Task: estimate the DD-RSH-CAM result for an interstitial Ta atom (Ta_i) in tetragonal lead titanate (remark: a lower state may be missing; spin-orbit coupling matters here, and is left out; a less sure level; less sure for a partly filled d or f shell; a charge may not be stable; the guest may have taken a host atom's site; this method missed its lab check).
Answer: (4+/3+) level relative to the valence band maximum 2.70 eV, (4+/3+) level's depth below the conduction band minimum 1.18 eV, (3+/2+) level relative to the valence band maximum 2.72 eV and (3+/2+) level's depth below the conduction band minimum 1.16 eV